Compound; Space group; System; Method; Remark; Top optical phonon [cm⁻¹]
SnBr2; C2/m; under 4 GPa; r²SCAN+rVV10; without LO-TO splitting; 174
VInSbF6; P3; -1% biaxial strain in the (0001) plane; r²SCAN+rVV10; without LO-TO splitting; 460
half-Heusler LiCdAs; F-43m; -; DFT-PBEsol; without LO-TO splitting; 263
PbZn4Te2Se3; Cm; with the lattice vectors of PbCd4Te2Se3; DFT-r2SCAN; without LO-TO splitting; 184
V2CSn MAX phase; P6_3/mmc; -; HISS; without LO-TO splitting; 694
Cu2In2S3Te; C2; -; DFT-r2SCAN; without LO-TO splitting; 302
K2RuZnC6N6; Fm-3m; -; DFT-PBEsol; without LO-TO splitting; 2199
Fe7Ga; I4/mmm; -; DFT-r2SCAN; without LO-TO splitting; 300
Pt2CuAl3; P-3m1; -; DFT-PBEsol; without LO-TO splitting; 304
ScPSe3; P21/m; -; PET-OMAD-S+D3(BJ) (machine-learned potential); without LO-TO splitting; 353
Hf4InB2P; P-6m2; -; MACE-MPA-0 (machine-learned potential); without LO-TO splitting; 419
SnSi3; Imm2; -1.6% uniaxial strain along [001]; GFN1-xTB (tight binding); without LO-TO splitting; 465
SrHgSi; P6_3/mmc; -; PET-MAD-S 1.6 (machine-learned potential); without LO-TO splitting; 252
MgZnCdSnSe4; I-4; -; DFT-r2SCAN; without LO-TO splitting; 258
CsIrTe2; P63/mmc; -; DFT-HSE06; without LO-TO splitting; 184
KGeO6I; P312; -; DFT-HSE06; without LO-TO splitting; 739